DFT results

an extra H atom in amorphous Ta75Si25, in one cell, at the most stable site, with nearby atoms Ta 1.99, Ta 2.02, Ta 2.07, Ta 2.11 Å away by r2SCAN (remark: a learned potential made the glass) → lowest of the three local vibrational mode (LVM) frequencies of H in the frozen host 939 1/cm, middle of the three H normal-mode frequencies in a rigid host 1032 1/cm, highest of the three H vibrational frequencies with host atoms fixed 1129 1/cm